Computed values

## Cd₄STe₃ (space group #160), neutral Cd-site vacancy (V_Cd) (site 3 of 4), supercell size: 32 atoms, reference: pure elements
r2SCAN-L results
remark: doubtful: it includes the strain energy of another functional's geometry
E_f: 3.02 eV

## MgTeO₄ (space group #216)
HSE06 results
threshold energy for strong absorption (10 per micrometer): 5.716 eV
reflectance (589 nm): 3.054 %
refractive index at a wavelength of 589 nm: 1.424
imaginary part of the refractive index at 589 nm: 0.000
refractive index at a wavelength of 193 nm: 1.568
imaginary part of the refractive index at 193 nm: 0.411

## Ti₅Nb₃CN₇ (space group #8), Bi-for-Ti substitution (Bi_Ti) (site 3 of 4), 1 out of 10
HSE06 results
electronic DOS in a window of about ±0.4 eV centered on the Fermi energy: 0.293 states/eV per atom

## Li₂PdTeO₆ (space group #146), Sb-for-Te substitution (Sb_Te), 1 out of 4
LDA results
remark: doubtful: it includes the strain energy of another functional's geometry
energy of substitution: 0.33 eV

## Rh₃Cu (space group #166), (11-20) facet, film thickness 4.0 Å
PBEsol results
electronic DOS in a window of about ±0.2 eV centered on the Fermi energy: 1.935 states/eV per atom

## HfZr₂O (space group #52), neutral O-site vacancy (V_O), supercell size: 32 atoms, reference: pure elements
MACE-MPA-0 (machine-learned potential) results
E_f: 5.60 eV

## Cu₂Ni₂Zn₄SiGe (space group #10)
r2SCAN-L results
electronic DOS in a window of about ±0.4 eV centered on the Fermi energy: 0.275 states/eV per atom

## HfZrNi12Sb2 (space group I4/mmm)
r²SCAN results
atomic volume: 12.6 A^3/atom

## La₂O (space group #123), C-for-O substitution (C_O), 1 out of 8
PBEsol results
electronic DOS in a window of about ±0.4 eV centered on the Fermi energy: 0.874 states/eV per atom

## LaScRhSi2 (space group I-4m2), (100) surface, 8.3 Å film
r²SCAN results
specific surface energy: 1.61 J/m^2

## IrCo₆Ni₅ (space group #71), (001) facet, film thickness 5.2 Å
LDA results
remark: doubtful: it includes the strain energy of another functional's geometry
specific surface energy: 3.50 J/m^2

## Mg₃Ni₅O₈ (space group #166), Cr-for-Ni substitution (Cr_Ni) (site 1 of 3), 1 out of 10
PBEsol results
remark: not the ground state; doubtful: the cells may be in different spin or electronic states, so their differences needn't come from the stated change
energy of substitution: -1.07 eV